Crystal & Symmetry & System & Method & Remark & Result & lab value \\
\hline
Hf₆Nb₂MoIn₃ & Cmmm & - & DFT-PBEsol & - & formation energy -0.19 eV per atom & - \\
RbLiZrF6 & P312 & - & GW (G0W0 from PBEsol) & - & calculated smallest direct gap 10.96 eV & - \\
Mn₃ZnC & Pm-3m & - & DFT-PBEsol & - & volume 10.8 Å³ per atom & - \\
beta-Mg₂Si & - & +2% biaxial strain in the (001) plane & LC-ωPBE & - & calculated smallest direct gap 6.593 eV & unstrained Mg2Si (antifluorite, Fm-3m): smallest direct gap 2.27 eV (E0 transition at k = 0, tentative assignment, electroreflectance) \\
rhombohedral KNbO₃ & - & -2% biaxial strain in the (11-20) plane & GW (G0W0 from HSE06) & - & calculated band gap 3.69 eV & - \\
Pd₇In & I4/mmm & +2% uniaxial strain along [100] & DFT-r2SCAN & without LO-TO splitting & highest zone-center phonon 208 cm⁻¹ & - \\
Sc₆HfZrCu₄ & I4/mmm & - & DFT-PBEsol & - & density of states within about 0.4 eV of the Fermi level 0.991 states/eV per atom; shear modulus (Hill average) 45.34 GPa; Young's modulus (Hill average) 116.3 GPa; highest zone-centre vibration of the computed cell 245.4 cm⁻¹; energy of mixing from Sc3HfCu2 and Sc3ZrCu2 in the P4/mmm structure 0.074 meV/atom; Poisson's ratio (Hill average) 0.283 & - \\
In₆NP₂As₃ & P3m1 & +1% biaxial strain in the (0001) plane & N12 & - & volume 25.2 Å³ per atom & - \\
Mg2SeTe & I-42d & - & PBEsol+D3(BJ) & doubtful: it includes the strain energy of another functional's geometry & formation energy -0.97 eV per atom & - \\
Ca₄Au & Pm-3m & on the lattice of Ca4Ni & DFT-HSE06 & - & calculated band gap 0.00 eV & - \\
Ni2Sn3 & P-3m1 & - & DFT-r2SCAN & - & calculated band gap 0.00 eV & - \\
Mg2HgSeTe2 & Cm & on the lattice of Cd2HgSeTe2 & DFT-r2SCAN & - & lowest optical phonon at the zone centre (negative if imaginary) 35.22 cm⁻¹ & - \\